DFT results

| Crystal | Symmetry | Case | Functional | Remark | Result |
|---|---|---|---|---|---|
| Sr3NiO4 | Pm-3m | - | r²SCAN+rVV10 | not the ground state | harmonic average of the effective mass of holes over crystal directions 0.955 mₑ; largest single-site spin moment (m_max) 1.658 μB |
| Cd2GeO4 | I4/mmm | - | GGA-PBEsol | doubtful | harmonic average of the effective mass of holes over crystal directions 1.665 mₑ |
| WSSe | P-6m2 | +1% biaxial strain in the (0001) plane, other dimensions held | GLLB-SC | - | harmonic average of the effective mass of holes over crystal directions 0.751 mₑ |
| K3RbCl8F4 | I4/mmm | - | GGA-PBEsol | doubtful | harmonic average of the effective mass of holes over crystal directions 2.142 mₑ |